## zinc-blende GaP (#216), interstitial antimony diffusion, charge state -1
r2SCAN results
migration barrier (in all three dimensions): 1.81 eV

## zinc-blende AlAs, interstitial zirconium diffusion, charge state +1, unpaired electrons: 3
HSE06 results
remark: If the spin changes on the way, to 1 unpaired electrons, the barrier in r2SCAN could be as low as 1.82 eV
migration barrier (in all three dimensions): 2.34 eV